rev-vdW-DF2 predicts that Mo_Ir in the outermost atomic layer of Ir(111) (remark: this method missed its lab check on pure metals) has a substitution energy (Mo taken from solid Mo, Ir returned to solid Ir) of -0.85 eV and a segregation energy (from the like site 4.4 Å deep, negative if this site is favored) of 0.42 eV.

rev-vdW-DF2 predicts that Rh(110) with one Rh atom 1.2 Å below the surface replaced by O (O moves off-site on relaxation) (remark: this method missed its lab check on pure metals; metastable, as the impurity lies lower away from the site) has a substitution energy (O taken from gaseous H2O minus H2, Rh returned to solid Rh) of 1.64 eV and a segregation energy (from the like site 5.2 Å deep, negative if this site is favored) of -1.83 eV.